{"formula": "boron monoselenide", "case": "two-dimensional structure, double layer, interlayer rotation 180°, Se–Se eclipsed across the interface", "xc": "r2SCAN+rVV10", "calculated E_gap [eV]": 2.8}
{"formula": "Cs2SnGeI6", "sg": "Fm-3m", "case": "1/1 superlattice", "xc": "optB86b-vdW", "remark": "doubtful: the gap is so narrow that the bands may be inverted", "directionally averaged hole effective mass (harmonic mean) [mₑ]": 0.029}
{"formula": "TaNbAu8Ag2", "sg": "P4/mmm", "case": "1/1 superlattice", "xc": "PET-MAD-S 1.6 (machine-learned potential)", "bulk modulus K [GPa]": 127}
{"formula": "RhAuCd2In2", "sg": "P4/mmm", "case": "2/2 superlattice", "xc": "PBEsol", "c33 [GPa]": 107.3, "c44 [GPa]": 16.94, "ν_VRH": 0.407, "polycrystalline longitudinal sound velocity [km s⁻¹]": 3.373, "isotropic aggregate VS [km s⁻¹]": 1.337, "θD from elastic constants [K]": 161.8}
{"formula": "orthorhombic copper germanium selenide", "lab value": "formation enthalpy = -173.9 kJ/mol, or -0.3004 eV/atom (298 K, EMF)", "xc": "vdW-DF", "remark": "doubtful: it includes the strain energy of another functional's geometry", "formation energy from the elements [eV per atom]": -0.1}
{"formula": "YErPd2As2P2", "sg": "P4mm", "case": "1 + 1 superlattice", "xc": "PBEsol+DMFT", "remark": "4f levels left out", "calculated E_gap [eV]": 0.0}
{"formula": "HfTiV4Mo2N4", "sg": "Pmm2", "case": "1/1 superlattice", "xc": "r2SCAN", "formation energy from the elements [eV per atom]": -0.9}
{"formula": "Ca2ZnCdP2", "sg": "Cm", "case": "1/1 superlattice", "xc": "SCAN", "volume per atom [Å³ per atom]": 22}
{"formula": "SrCaMg4In2O2", "sg": "P4/mmm", "case": "1/1 superlattice", "xc": "MACE-MPA-0 (machine-learned potential)", "VRH shear modulus G [GPa]": 26.73, "modulus of elasticity (Hill average) [GPa]": 68.79, "c11 [GPa]": 63.71, "c12 [GPa]": 52.29, "c13 [GPa]": 38.31, "c33 [GPa]": 102.5}
{"formula": "cubic CaSiO3 perovskite", "sg": "Pm-3m", "xc": "SCAN", "directionally averaged hole effective mass (harmonic mean) [mₑ]": 0.881}
{"formula": "SrSnN2", "sg": "I-42d", "xc": "HSE06", "conduction-band effective mass [mₑ]": 0.25}
{"formula": "BaSrCoGe", "sg": "Pm", "case": "2/2 superlattice", "xc": "PET-OMat-S (machine-learned potential)", "volume per atom [Å³ per atom]": 34}
{"formula": "ScInTeSe", "sg": "Pc", "case": "2/2 superlattice", "xc": "PBEsol", "formation energy from the elements [eV per atom]": -1.0}
{"formula": "ZrTaSiGe3", "sg": "Pmm2", "case": "1/1 superlattice", "xc": "r2SCAN", "volume per atom [Å³ per atom]": 17}
{"formula": "Heusler FeCo2Ge", "sg": "Fm-3m", "xc": "PET-OMat-S (machine-learned potential)", "volume per atom [Å³ per atom]": 12}
{"formula": "Ti2Co2Ni2GaAl", "sg": "P-4m2", "xc": "r2SCAN", "remark": "doubtful: it includes the strain energy of another functional's geometry", "formation energy from the elements [eV per atom]": -0.5}